Simulation summary

r²SCAN predicts that orthorhombic Pa3Ni4Si4 in Immm has a density ρ of 9.63 g/cc, a ΔE vs. competing phases of -11 meV per atom, an atomisation energy per atom of 5.89 eV/atom and a DOS(EF) of 0.76 per eV per atom.
r²SCAN gives the cubic MgCo7Si16 (111) surface in Fm-3m (non-spin-polarized) an E_surf of 1.19 J/m2.
r²SCAN gives the orthorhombic BaMg2F6 (111) surface in Pnma an E_surf of 0.71 J/m2.
r²SCAN predicts that Nb20Ge14C in P-31m has a volume per atom of 16.3 Å3/atom.
r²SCAN gives monoclinic Cu2CdSnTeS3 in Cm a bulk modulus B of 64 GPa.
r²SCAN gives cubic antiperovskite Mg3AsN a static dielectric constant ε0 of 30.5.
r²SCAN predicts that K3Au5Pb in Imma has a volume per atom of 26.5 Å3/atom.
r²SCAN gives the rhombohedral AgZnAl2 (10-11) surface in R-3m a work function of 4.31 eV.
r²SCAN predicts that rhombohedral Li2CdZnP2 in R3m has a heat of formation of -0.60 eV/atom.
r²SCAN predicts that IrBe in Pm-3m has a volume per atom of 10.8 Å3/atom.
r²SCAN gives the cubic Ta2NbRu (331) surface in Fm-3m an E_surf of 2.95 J/m2.
r²SCAN gives the cubic La3As4 (611) surface in I-43d (remark: perhaps lowered by a distortion) an E_surf of 0.49 J/m2.
r²SCAN+rVV10 gives Cu10Sn3 in P63/m an elongation of the crystal's equilibrium form of 1.03, a flatness of the equilibrium crystal habit of 1, a percentage of total facet area from the dominant form in the equilibrium morphology of 34 %, a ⟨γ⟩_Wulff of 1.37 J/m2, a formation energy of a 5 nm nanoparticle of 0.158 eV/atom and a sphericity of the Wulff shape of 0.96.
r²SCAN predicts that triclinic CaZrTi2O7 in P-1 has a bulk modulus B of 174 GPa.
r²SCAN+rVV10 gives triclinic Bi24NbSb7S48 in P1 a volume per atom of 25.7 Å3/atom.
r²SCANh gives ScMoO4 in P-1 a heat of formation of -2.80 eV/atom.
G₀W₀@r²SCAN (with r²SCAN's spin-orbit coupling added) predicts that rhombohedral Mg5Se4S in R-3m has a calculated lowest direct G₀W₀ quasiparticle gap including SOC of 4.30 eV and a smallest vertical gap minus band gap by single-shot GW including spin-orbit effects of 0.81 eV.
r²SCAN predicts that half-Heusler ScPdSb in F-43m has a density ρ of 7.11 g/cc, a ΔE vs. competing phases of -202 meV per atom and an atomisation energy per atom of 4.69 eV/atom.
band alignment in G0W0 (on r²SCAN's bands) predicts that the thortveitite-type scandium pyrogermanate (110) surface has a G₀W₀ ionization energy (IE) of the lowest-energy facet of 9.46 eV and a one-shot GW electron affinity at the most stable facet of 2.27 eV.
HSE06 gives tetragonal Hg2Cd2ZnTe5 in I-4m2 a calculated E_gap of 0.87 eV.
r²SCAN gives orthorhombic SrB2O4 (strontium metaborate) in Pbcn a heat of formation of -2.92 eV/atom.
r²SCAN predicts that tetragonal CaNi47Cu16 in I4/mmm has a bulk modulus B of 193 GPa.
r²SCAN predicts that cubic W31Ga in Fm-3m has a density ρ of 18.88 g/cc, a ΔE vs. competing phases of 24 meV per atom, an atomisation energy per atom of 7.79 eV/atom and a DOS(EF) of 0.39 per eV per atom.
r²SCAN gives hexagonal Zr5Pb3Ge in P6_3/mcm a heat of formation of -0.57 eV/atom.
r²SCAN predicts that tetragonal LaCo2Ge2 in I4/mmm has a vF (rms) of 3.14 10⁵ m/s, a ħω_p,a of 2.85 eV, a plasma energy along the b direction of 2.85 eV and a plasma frequency along the c axis of 3.53 eV.
r²SCAN+rVV10 predicts that the orthorhombic CsZnScSe3 (010) surface in Cmcm (remark: about 2.0 eV more on a face of like energy) has an electron affinity Eea calculated with a semilocal XC functional of 0.74 eV and an ionization potential (semilocal DFT) of 2.72 eV.
HSEsol predicts that tetragonal Ag2InBS4 in I-4 has a calculated smallest direct gap of 2.40 eV, a calculated E_gap with SO coupling of 2.13 eV, a density ρ of 4.98 g/cc and a ΔE vs. competing phases of 12 meV per atom.
PBEsol gives monoclinic Ti5N2 in C2/c a net magnetization of 0.00 μB per atom.
derived from HSE06, and from the study of self-trapping (r²SCAN, with the carrier's self-interaction removed), with any spin-orbit correction predicts that Ruddlesden-Popper barium orthoplumbate in I4/mmm has a calculated separation of the self-trapped hole level from the CBM (any SOC correction included in the gap) of 1.05 eV.
r²SCAN predicts that GaZr6N3 in P21/m has a bulk modulus B of 155 GPa.
r²SCAN gives the orthorhombic ThRu2SiC (112) surface in Cmcm an E_surf of 1.73 J/m2.
HSE06 gives LaMo2SbO9 in C2/c a net magnetization of 0.00 μB per atom.